Simulation summary

crystal; system; method; remark; quadrupole coupling C_Q of ¹¹⁵In [MHz]; field-gradient asymmetry η
InGaZnO4 in a low-density amorphous state at 5.53 g/cm³; "In atom (bonded to 5 O; 3.96 Å from the defect) at an O vacancy holding two H (charge 0; as two H on metals; the missing O was bonded to 4 In; nearest metals In at 2.1 Å, In at 2.3 Å, In at 2.3 Å, In at 2.5 Å and Zn at 3.5 Å)"; r²SCAN; "such values missed their lab check, which had only other elements; a learned potential made the glass; the structure isn't a minimum in HSE06"; -158; 0.41